Simulation summary

Q: What does MACE-MPA-0 (machine-learned potential) give for Ta4InC2P (space group P-6m2)?
A: The bulk modulus is 218 GPa.